Computed values

[r2SCAN-D4/SMD//B3LYP-D4] rupture of the Si–N bond of Si(NH2)2(OH)-N(SiH3)2 (a molecular model of silicon nitride) by the HF2⁻ anion together with the NH4⁺ cation in water, associative mechanism, 3 additional explicit waters, preformed etchant complex at 1 mol/L (remark: this method missed its lab check): free energy of the pre-reaction complex with respect to the isolated reactants at 25 °C = -3.9 kJ/mol, ΔG of TS1 for Si-F bond formation at 25 °C with respect to the separate reactants = 24.4 kJ/mol, relative Gibbs energy of intermediate 1 (adduct, 25 °C, separated reactants = 0) = -31.1 kJ/mol, TS2 free energy vs. free reactants (2 H transfers, 25 °C) = 0.7 kJ/mol, relative Gibbs energy of the adduct INT2 (25 °C, separated reactants as zero) = -30.8 kJ/mol, G(TS3, Si-F forming) − G(separated reactants) at 25 °C = 13.7 kJ/mol